α-Al₂O₃ [R-3c, #167], defect pair of substitutional chlorine on the oxygen site and an interstitial hydrogen atom (Cl_O–Hᵢ), charge +1, spin 1/2, about C1 symmetry, nucleus: Al with 5 O at 1.78 to 2.04 Å, 1 H at 1.83 Å and 1 Cl at 2.26 Å, 1.83 Å from the atom with the most spin / r2SCAN on HSE06 geometries (remark: this charge is never the stable one) / aluminum-27 nuclear quadrupole coupling eQV_zz/h -4.35 MHz / site spin magnetisation (Voronoi-cell integration) 0.008 electrons
wurtzite AlN, substitutional phosphorus on the aluminum site (P_Al), charge -3, spin 1/2, about C1 symmetry, nucleus: Al with 4 N at 1.86 to 1.96 Å and 1 P at 2.43 Å, 2.43 Å from the atom with the most spin / PBEsol on HSE06 geometries (remark: this charge is never the stable one) / aluminum-27 nuclear quadrupole coupling eQV_zz/h -5.12 MHz / site spin magnetisation (Voronoi-cell integration) 0.076 electrons